DFT results

compound  symmetry  theory  formation energy [eV per atom]
Cr₂ZrVO₆  R3  r²SCAN  -2.75